Q: What does r²SCAN+rVV10 give for the band of the bend of OH bonded to Ge (one mode per cell) at the reacting site after the step H2O(g) → OH* + H* (at the two atoms of one dimer (bare Ge and bare Ge)) on Si(001)-(2×1) surface terminated with hydrogen except at the reaction site (2.4 nm² cell) (remark: not checked against measurements; this method's intensities are noisy on Si and Ge, and weak ones by twofold or more; the product may have lower forms)?
A: The infrared intensity (per cell, field normal to the surface) is 35 km/mol.

Task: estimate the HSE06-D3(BJ) result for the band of the O-H stretch of weakly hydrogen-bonded OH bonded to Si (one mode per cell) on amorphous SiO2 with 4.1 OH per nm² (1.5 nm² cell) (remark: not checked against measurements; one small patch, and a learned potential made the glass).
Answer: infrared intensity (per cell, field normal to the surface) 4.9 km/mol

Q: What does r²SCAN+rVV10 give for the band of the wag of NH2 bonded to two Si (mixed with the twist of NH2 bonded to two Si; one mode per cell) at the reacting site after the step N-H* + MoCl5 → N-MoCl4* + HCl on β-Si3N4(0001) with 6.0 NH2 and 6.0 NH per nm² (1.5 nm² cell) (remark: not checked against measurements; the product may have lower forms)?
A: The infrared intensity (per cell, field normal to the surface) is 16 km/mol.

Task: estimate the rev-vdW-DF2 result for the band of the skeletal bend at C bonded to Mo and O (mixed with the skeletal bend at Mo bonded to five C and O; the 2nd highest in wavenumber of 3 such; one mode per cell) at the reacting site after the step Mo(CO)6 → Mo(CO)5* + CO on hydroxylated (-111) surface of monoclinic HfO2 with 2.3 terminal OH/nm² and 2.3 bridging OH/nm² (1.3 nm² cell) (remark: not checked against measurements; the product may have lower forms).
Answer: infrared intensity (per cell, field normal to the surface) 6.6 km/mol